Simulation summary

HSE06 on r2SCAN geometries predicts that an In atom (bonded to 5 O; to 6 O without the defect; 2.38 Å from the defect) at an O vacancy (charge +2; the missing O was bonded to 2 In and 1 Zn; nearest metals In at 2.2 Å, In at 2.4 Å, Zn at 2.6 Å, Zn at 3.7 Å and Zn at 3.7 Å) in amorphous InGaZnO4 of low density (5.53 g/cm³) (remark: such values missed their lab check, which had only other elements; a learned potential made the glass) has a quadrupole coupling C_Q of ¹¹⁵In of -259 MHz.

rev-vdW-DF2 gives the reaction 5/6 TaSi2(s) + Ta(CH3)3Cl2(g) → 7/6 SiC(s) + 11/6 TaC(s) + 1/2 SiCl4(g) + 9/2 H2(g) (remark: this method missed its lab check, putting depositions too far uphill) an electronic reaction energy of -1.32 eV, a reaction free energy with each gas at 1 bar (200 °C) of -3.94 eV, a reaction free energy with each gas at 1 bar (300 °C) of -4.31 eV and a reaction free energy with each gas at 1 bar (400 °C) of -4.69 eV.

r2SCAN+rVV10 predicts that a Si atom (bonded to 2 H, and to O of the surface) of intact adsorbed SiH2 on amorphous Al₂O₃ with 7.2 OH groups/nm² (coverage 0.90 per nm²) (remark: one small patch, and a learned potential made the glass; the surface is metastable, as it has a lower form; at best metastable, as a reacted form is lower; a bond of the surface opens) has a shortest bond length Si-H of 1.51 Å, a longest bond length Si-H of 1.53 Å, a bond length Si-O (to the surface) of 1.86 Å and a height above the adsorbate-free surface's top heavy atom of -0.3 Å.

r2SCAN on r2SCAN+rVV10 geometries predicts that a slab model of the orthorhombic Pca21 ZrO₂ (001) surface (free-standing, 12 cation layers) (polar axis c, with 1 × (F⁻ added on the positive face and O replaced by F on the negative face) per 27 Å² cell) (remark: not checked against measurements) has a surface energy (mean of both faces, relative to the crystal and free HF and H2O at 0 K) of 1.00 J/m², an energy relative to the bulk monoclinic (P21/c) phase and free HF and H2O at 0 K of 188.5 meV per cation, an energy of the crystal that it was cut from relative to the bulk monoclinic (P21/c) phase of 50.0 meV per cation and a vacuum level at the polarization's positive face minus that at its negative face of -0.66 eV.

r2SCAN-D4//ωB97X-D3(BJ) predicts that gaseous TaH4 (name: tantalum tetrahydride) (remark: not checked against measurements) has a vertical ionization energy of 7.90 eV, an adiabatic ionization energy of 7.88 eV, a vertical electron affinity of 1.25 eV, an adiabatic electron affinity of 1.37 eV and an anion vertical detachment energy of 1.50 eV.

ωB97X-D3(BJ) predicts that gaseous O2CH⁺ (singlet, rearranged, cation of: the neutral radical of the formato ligand) has a harmonic wavenumber (mode 1 of 6 in ascending order) of 552 cm-1, a harmonic wavenumber (mode 2 of 6 in ascending order) of 609 cm-1, a harmonic wavenumber (mode 3 of 6 in ascending order) of 1028 cm-1, a harmonic wavenumber (mode 4 of 6 in ascending order) of 1282 cm-1, a harmonic wavenumber (mode 5 of 6 in ascending order) of 2501 cm-1 and a harmonic wavenumber (mode 6 of 6 in ascending order) of 3560 cm-1.

r2SCAN+rVV10 gives PCl3 adsorbed on dehydrated amorphous SiO₂ with 1.4 free OH groups per nm² and strained, exposed Si atoms (1.45 nm² cell) (remark: one patch of a glass that a learned potential made; the slab has a lower form) a change in the cell's dipole moment on adsorption (positive if its positive end points outward) of 0.07 e Å, a zero-point correction to the adsorption energy of 0.02 eV and a harmonic entropy of adsorption (250 °C, 1 bar) of -153 J/(mol K).

ωB97M-V//ωB97X-D3(BJ) predicts that the gas-phase dissociative ionization e⁻ + SiMeI → SiMe + I⁺ + 2 e⁻ (remark: not checked against measurements) has a thermochemical threshold energy at 0 K of 13.39 eV.